{"formula": "Fe2CsAs2 (101) surface", "sg": "I4/mmm", "case": "3.6 Å film", "xc": "MACE-MPA-0 (machine-learned potential)", "surface energy σ [J m-2]": 0.74}
{"formula": "MnCoB2", "sg": "Pmn21", "case": "(100) surface, 6.0 Å film", "xc": "DFT-PBE", "surface energy σ [J m-2]": 2.94}
{"formula": "B3 AlAs (110) surface", "case": "8.1 Å film", "xc": "DFT-r2SCAN", "remark": "doubtful: it includes the strain energy of another functional's geometry", "surface energy σ [J m-2]": 0.85}
{"formula": "TiAl2", "sg": "Cmmm", "case": "(010) surface, 17.9 Å film", "xc": "SevenNet-l3i5 (machine-learned potential)", "surface energy σ [J m-2]": 1.45}
{"formula": "Ru2P", "sg": "Fm-3m", "case": "(111) surface, 9.5 Å film", "xc": "MACE-MPA-0 (machine-learned potential)", "surface energy σ [J m-2]": 1.67}
{"formula": "Fe", "sg": "Fm-3m", "case": "(001) surface, 13.6 Å film", "xc": "EAM (force field)", "surface energy σ [J m-2]": 1.57, "lab value": "Fe (α (bcc), Im-3m): mean surface energy 2.2 J/m²"}
{"formula": "NbAs2 (100) surface", "sg": "C2/m", "case": "16.3 Å film", "xc": "AM05", "remark": "doubtful: it includes the strain energy of another functional's geometry", "surface energy σ [J m-2]": 1.64}
{"formula": "MoO2 (001) surface", "sg": "Fd-3m", "case": "8.1 Å film", "xc": "r²SCAN+rVV10", "remark": "doubtful: it includes the strain energy of another functional's geometry", "surface energy σ [J m-2]": 0.02}
{"formula": "ZnMgO2 (010) surface", "sg": "Cmmm", "case": "3.9 Å film", "xc": "PET-OMAD-S (machine-learned potential)", "surface energy σ [J m-2]": 3.28}
{"formula": "Ti2CN (110) surface", "sg": "P4/mmm", "case": "8.5 Å film", "xc": "revPBE", "remark": "doubtful: it includes the strain energy of another functional's geometry", "surface energy σ [J m-2]": 1.12}
{"formula": "D019 Fe3Ga", "sg": "P63/mmc", "case": "(0001) surface, 8.2 Å film", "xc": "PW91", "remark": "doubtful: it includes the strain energy of another functional's geometry", "surface energy σ [J m-2]": 1.74}
{"formula": "HfN (10-10) surface", "sg": "P6_3/mmc", "case": "13.6 Å film", "xc": "DFT-PBE", "surface energy σ [J m-2]": 2.04}
{"formula": "Zn2CdTe3 (11-20) surface", "sg": "P3m1", "case": "4.5 Å film", "xc": "CHGNet 0.3.0 (machine-learned potential)", "surface energy σ [J m-2]": 0.07}
{"formula": "Ag2Au (10-11) surface", "sg": "P-3m1", "case": "4.8 Å film", "xc": "DFT-PBEsol", "surface energy σ [J m-2]": 1.20}
{"formula": "ZnCdSe2 (11-20) surface", "sg": "P3m1", "case": "8.3 Å film", "xc": "DFT-PBEsol", "surface energy σ [J m-2]": 0.28}
{"formula": "TlCr2 (100) surface", "sg": "I4/mmm", "case": "4.5 Å film", "xc": "DFT-PBEsol", "remark": "doubtful", "surface energy σ [J m-2]": 1.54}
{"formula": "Ca3SrO4 (010) surface", "sg": "C2/m", "case": "3.4 Å film", "xc": "MACE-MPA-0+D3(BJ) (machine-learned potential)", "surface energy σ [J m-2]": 1.38}
{"formula": "AlScN2 (11-20) surface", "sg": "P3m1", "case": "6.7 Å film", "xc": "DFT-PBEsol", "surface energy σ [J m-2]": 1.59}
{"formula": "beta′-CdAg (110) surface", "case": "4.7 Å film", "xc": "DFT-PBEsol", "surface energy σ [J m-2]": 0.82}
{"formula": "Ti2LiO4 (010) surface", "sg": "Imm2", "case": "10.0 Å film", "xc": "r²SCAN+D3(BJ)", "remark": "doubtful: it includes the strain energy of another functional's geometry", "surface energy σ [J m-2]": 1.08}
{"formula": "InScYN3 (010) surface", "sg": "Imm2", "case": "4.7 Å film", "xc": "DFT-PBEsol", "surface energy σ [J m-2]": 0.98}
{"formula": "AlIn2P2Sb (100) surface", "sg": "Imm2", "case": "10.5 Å film", "xc": "DFT-PBEsol", "surface energy σ [J m-2]": 0.59}
{"formula": "wurtzite MgSe (11-20) surface", "sg": "P6_3mc", "case": "10.5 Å film", "xc": "rVV10", "remark": "doubtful: it includes the strain energy of another functional's geometry", "surface energy σ [J m-2]": 0.58}
{"formula": "CdSb (001) surface", "sg": "Pbca", "case": "8.5 Å film", "xc": "DFT-PBEsol", "surface energy σ [J m-2]": 0.32}